Computed values

Compound	Symmetry	System	Method	RPBE adsorption energy of NH [eV]	RPBE adsorption energy of NH₂ [eV]	DFT-RPBE adsorption energy of NH relative to that of NH₂ [eV]
Mo2Al	P-3m1	(01-11) surface	RPBE	-0.52	-0.62	0.10